Simulation summary

We ran r2SCAN + spin-orbit coupling on Cs2S2 (Immm) and found that its hole-band spin splitting is 0.00 meV, its k-linear spin-splitting coefficient of the valence band is 0.00 eV Å, its spin-orbit-induced spin splitting in the conduction band is 0.00 meV and its CB spin-splitting coefficient α is 0.00 eV Å.